Simulation summary

PBEsol+D3(BJ) gives ordered Mg<sub>0.5</sub>Cd<sub>0.5</sub>Ge<sub>2</sub> [P2/m] (remark: doubtful: it includes the strain energy of another functional's geometry) an energy relative to the composition-weighted average of MgGe<sub>2</sub> and CdGe<sub>2</sub> in their R-3m forms of 9.354 meV/atom.